Crystal & Case & Functional & Remark & Shortest bond from adsorbate Zn to surface O [Å] & Maximum change in Zn–C bond length upon adsorption [Å] \\
\hline
ZnEt2 adsorbed on GaAs(110), with one OH on each top Ga and one H on each top As & coverage 0.74 per nm², intact & r2SCAN+rVV10 & the surface is metastable, as it has a lower form & 2.20 & 0.037 \\